boron diffusion via O-Si⁴⁺-O around site 126 (Si-O-Si bond angles of 162° and 131°) in amorphous SiO₂ in the presence of an O vacancy
functional: r2SCAN (VASP, relaxed, force limit: 0.029, mesh: 1)
activation energy for migration: 2.45 eV

O hopping along Si⁴⁺-O-Si⁴⁺ in amorphous SiO2, model C (across 14: Si-O-Si 127°)
functional: HSE06 (CP2K, on relaxed structures, auxiliary basis: admm-tz2p)
activation energy for migration: 1.16 eV

silicon migration pathway O–Si(IV)–O at the interface of SiO₂ with (001)-oriented silicon (model B, around site 1, 123° and 150° Si–O–Si angles) under an applied strain of -0.1%
functional: HSE06 (CP2K, on a learned potential's structure)
activation energy for migration: 0 eV

Ge migration along Si²⁺-O-Si³⁺ at the Si(110)/SiO₂ interface (model D, across site 12, Si-O-Si angle 134°)
functional: PET-MAD (a learned potential)
activation energy for migration: 0.73 eV